First-principles data

Crystal, Space group, Case, Theory, Remark, Result
chalcopyrite CuGaTe2, I-42d, +3% uniaxial strain along [110], HSE06 hybrid DFT, -, mean transverse strain -0.792 %
Mo2O6TaTi, "R3, #146", at the lattice parameters of TiVMo2O6, CHGNet 0.3.0 (machine-learned potential), doubtful: it relaxed to a cell whose proportions differ from the given one's by over 8%, lowest optical phonon at the zone centre (negative if imaginary) -40.51 cm⁻¹
GaNbO4, P2/c, -, r2SCAN meta-GGA, -, lowest optical phonon at the zone centre (negative if imaginary) 138.3 cm⁻¹; mean electronic relative permittivity 5.025; long-wavelength refractive index (mean over directions) 2.242
Al2As6BGa3, "P3m1, #156", +1.6% biaxial strain parallel to (0001), GGA-PBEsol, doubtful: the gap is so narrow that the bands may be crossed or inverted, calculated smallest direct gap 0.052 eV
O3SrZn2, "Immm, #71", "(001) plane strained biaxially by -4.5%, remaining dimensions unchanged", GGA-PBEsol, -, mean distance to the nearest neighbour 2.067 Å; shortest distance from Sr to its first shell of neighbours 2.555 Å; longest distance from Sr to its first shell of neighbours 2.572 Å
NbCo4Ga, F-43m, -, PET-OMat-S (machine-learned potential), without LO-TO splitting, highest zone-center phonon 386 cm-1
Be3Se4Zn, "P-43m, #215", under 8 GPa, GGA-PBEsol, -, lowest optical phonon at the zone centre (negative if imaginary) 94.26 cm⁻¹; mean electronic relative permittivity 6.525; mean lattice thermal conductivity at 300 K 34.53 W/(m K); mean lattice thermal conductivity at 300 K with a single isotope of each element 40.09 W/(m K); long-wavelength refractive index (mean over directions) 2.554; birefringence (extraordinary less ordinary index) 0.000
ordered K2S0.5Se0.5, "P4/mmm, #123", -, HSE06 hybrid DFT, -, calculated band gap 3.1 eV